crystal, case, method, remark, result
bilayer of GaSe-type Ga2SSe (S-Ga-Ga-Se from the bottom) on GaSe with its upper layer shifted 5/6 of the cell's long diagonal from AbbA AbbA stacking, "sites lettered from the bottom, anions in capitals, strained to a common lattice, AbbA BccB is at 1/3", r2SCAN+rVV10, not checked against measurements, energy referenced to the AbbA BccB configuration 43.19 meV per unit cell; spacing of the atomic planes bounding the van der Waals gap 3.625 Å; electrostatic potential offset between vacuum plateaus (top minus bottom) 229.2 mV
bilayer of GaSe-type Ga2SSe (S-Ga-Ga-Se from the bottom) midway between AbbA BccB and AbbA CaaC stacking, "sites lettered from the bottom, anions in capitals", rev-vdW-DF2, not checked against measurements; sensitive to the choice of valence shells, energy referenced to the AbbA BccB configuration 15.36 meV per unit cell; spacing of the atomic planes bounding the van der Waals gap 3.290 Å
a parallel bilayer of GaSe-type AlS on GaS in AbbA AbbA stacking, "sites lettered from the bottom, anions in capitals, strained to a common lattice", DFT (LDA), not checked against measurements, energy referenced to the AbbA BccB configuration 47.95 meV per unit cell; spacing of the atomic planes bounding the van der Waals gap 3.713 Å; electrostatic potential offset between vacuum plateaus (top minus bottom) 9.7 mV
a bilayer of GaSe-type GaInS2 (S-In-Ga-S from the bottom) on GaSe with its upper layer shifted 5/6 of the cell's long diagonal from AbbA AbbA stacking, "sites lettered from the bottom, anions in capitals, strained to a common lattice, AbbA BccB is at 1/3", r2SCAN+rVV10, not checked against measurements, energy referenced to the AbbA BccB configuration 41.22 meV per unit cell; spacing of the atomic planes bounding the van der Waals gap 3.559 Å; electrostatic potential offset between vacuum plateaus (top minus bottom) 336.4 mV
bilayer of GaSe-type GaInS2 (S-In-Ga-S from the bottom) on GaSe-type GaInS2 (S-Ga-In-S from the bottom) midway between AbbA BccB and AbbA CaaC stacking, "sites lettered from the bottom, anions in capitals", DFT (LDA), not checked against measurements, energy referenced to the AbbA BccB configuration 14.64 meV per unit cell; spacing of the atomic planes bounding the van der Waals gap 3.012 Å
bilayer of GaSe-type In2SSe (S-In-In-Se from the bottom) in AbbA AbbA stacking, "sites lettered from the bottom, anions in capitals", DFT (LDA), not checked against measurements, energy referenced to the AbbA BccB configuration 79.01 meV per unit cell; spacing of the atomic planes bounding the van der Waals gap 3.656 Å; electrostatic potential offset between vacuum plateaus (top minus bottom) 416.6 mV
parallel bilayer of GaSe-type AlSe on GaSe with its upper layer shifted 5/6 of the cell's long diagonal from AbbA AbbA stacking, "sites lettered from the bottom, anions in capitals, strained to a common lattice, AbbA BccB is at 1/3", r2SCAN+rVV10, not checked against measurements, energy referenced to the AbbA BccB configuration 38.81 meV per unit cell; spacing of the atomic planes bounding the van der Waals gap 3.696 Å; electrostatic potential offset between vacuum plateaus (top minus bottom) 21.8 mV